First-principles data

crystal  symmetry  system  theory  remark  highest phonon wavenumber at q = 0 (without LO–TO splitting) [cm-1]  experiment
SbI<sub>3</sub>Cl<sub>8</sub>  P-1  uniaxial strain ε = +1% along [100]  PBE+D3(BJ)  without LO-TO splitting  341  -
K<sub>2</sub>PdCl<sub>4</sub> (potassium tetrachloropalladate(II))  P4/mmm  biaxially strained by -0.75% in the (001) plane  r2SCAN  without LO-TO splitting  325  unstrained K2PdCl4 (P4/mmm): highest zone-centre phonon 336 cm⁻¹ (vibrational spectroscopy)
IrNiRuSi6  Imm2  -  PET-OMat-S (machine-learned potential)  without LO-TO splitting  377  -
ordered Si<sub>0.1</sub>Ge<sub>0.9</sub>  Imm2  -  PET-OMat-S (machine-learned potential)  without LO-TO splitting  371  -